DFT results

We ran r²SCAN+rVV10 on tetragonal YSi₂ and found that its density ρ is 4.22 g cm⁻³, its E_compound − E_competing phases is 74 meV atom⁻¹, its cohesive energy (E_coh) is 5.25 eV atom⁻¹ and its N(E_F) is 0.41 per eV per atom. In the lab, it shows a density of 4.39 g/cm³ (tetragonal, theoretical density).
When TiP in P6₃/mmc is calculated with phonons alone in PBEsol, at 300 K, the electron λ_mfp(300 K) is 4.3 nm.
We ran r2SCAN on BiBaI in P4/nmm and found that its minimum ħω_p over polarizations is 0.16 eV, its integrated solar absorptance A_sol of an optically flat surface is 44 %, its plasmonic FOM (−Re ε/Im ε) at 633 nm is 0.09, its reflectivity at 633 nm is 65 % and its T_vis (daylight, 10 nm thick film) is 85 %.
When Be₂MgF₆ in P1 is calculated with r²SCAN, of the electrons alone, at long wavelengths, the refractive index n is 1.328 and the birefringence is 0.009.